First-principles data

dissociative electron attachment to gas-phase TiCl(NH2)2 yielding Cl⁻ and Ti(NH2)2; PBE0-D3(BJ)//ωB97X-D3(BJ) (remark: not checked against measurements); thermochemical threshold at 0 K: 1.48 eV
electron-impact cracking of OsOCl3 gas to OsOCl2⁺ + Cl + 2e⁻; PBE0-D3(BJ)//ωB97X-D3(BJ) (remark: not checked against measurements); thermochemical threshold at 0 K: 11.75 eV
the gas-phase dissociative ionization e⁻ + BCl2(NSi2H6) → BCl2 + NSi2H6⁺ (rearranged) + 2 e⁻; PBE0-D3(BJ)//ωB97X-D3(BJ) (remark: not checked against measurements); thermochemical threshold at 0 K: 11.52 eV
fragmentation of an isolated ZrCl3(NH2) molecule into ZrCl3⁻ and NH2 upon electron attachment; ωB97M-V//ωB97X-D3(BJ) (remark: not checked against measurements; a ground state's spin is unsure); thermochemical threshold at 0 K: 2.81 eV
the gas-phase dissociative electron attachment e⁻ + GaEtCl2 → GaEtCl + Cl⁻; PBE0-D3(BJ)//ωB97X-D3(BJ) (remark: not checked against measurements); thermochemical threshold at 0 K: 0.78 eV
dissociative electron attachment to gas-phase ReOCl2 yielding Cl⁻ and ReOCl; CCSD(T)//ωB97X-D3(BJ) (remark: not checked against measurements; some of this molecule's thresholds have a large triples correction); thermochemical threshold at 0 K: 0.73 eV
the gas-phase dissociative ionization e⁻ + W(C2H4)(CO)4 → W(CO)4⁺ + C2H4 + 2 e⁻; PBE0-D3(BJ)//ωB97X-D3(BJ) (remark: not checked against measurements); thermochemical threshold at 0 K: 10.04 eV
polar dissociation of an isolated SiCl3(OAc) molecule to SiCl3⁺ and OAc⁻ by electron impact; r²SCAN-D4//ωB97X-D3(BJ) (remark: not checked against measurements); thermochemical threshold at 0 K: 9.58 eV
the gas-phase dissociative electron attachment e⁻ + SnCl2Br2 → SnCl2Br + Br⁻; r²SCAN-D4//ωB97X-D3(BJ) (remark: not checked against measurements); thermochemical threshold at 0 K: -0.39 eV
gas-phase ion-pair formation e⁻ + TiCp2Me2 → TiCpMe2⁺ + Cp⁻ + e⁻; PBE0-D3(BJ)//ωB97X-D3(BJ) (remark: not checked against measurements); thermochemical threshold at 0 K: 7.97 eV
gas-phase dissociative ionization e⁻ + GeMe3(SiCl3) → GeMe2(SiCl3) + CH3⁺ + 2 e⁻; PBE0-D3(BJ)//ωB97X-D3(BJ) (remark: not checked against measurements); thermochemical threshold at 0 K: 13.24 eV
F⁻ + CF2CO⁺ ion-pair channel of gas-phase CF3CO under electron impact, parent molecule: trifluoroacetyl radical; r²SCAN-D4//ωB97X-D3(BJ) (remark: not checked against measurements); thermochemical threshold at 0 K: 9.80 eV
gas-phase dissociative ionization e⁻ + SiMe2Cl2 → SiMe2Cl + Cl⁺ + 2 e⁻; B2GP-PLYP-D3(BJ)//ωB97X-D3(BJ) (remark: not checked against measurements); thermochemical threshold at 0 K: 17.76 eV
the gas-phase dissociative ionization e⁻ + SiEt(NMe2)3 → SiEt(NMe2)2 + NMe2⁺ + 2 e⁻; PBE0-D3(BJ)//ωB97X-D3(BJ) (remark: not checked against measurements; a ground state's spin is unsure; the ion is taken intact, though it has a lower isomer); thermochemical threshold at 0 K: 12.61 eV
the gas-phase dissociative ionization e⁻ + Fe(iPr-amd) → Fe + iPr-amd⁺ (rearranged) + 2 e⁻, iPr-amd: N,N'-diisopropylacetamidinato; ωB97M-V//ωB97X-D3(BJ) (remark: not checked against measurements; a ground state's spin is unsure); thermochemical threshold at 0 K: 8.14 eV
gas-phase dissociative electron attachment e⁻ + SiMe2(NC4H8) → SiMe2 + NC4H8⁻, ligand: pyrrolidino; B2GP-PLYP-D3(BJ)//ωB97X-D3(BJ) (remark: not checked against measurements); thermochemical threshold at 0 K: 2.42 eV